## BiMn$_{2}$SbO$_{6}$ (Cm)
vdW-DF results
formation energy per atom: -1.64 eV per atom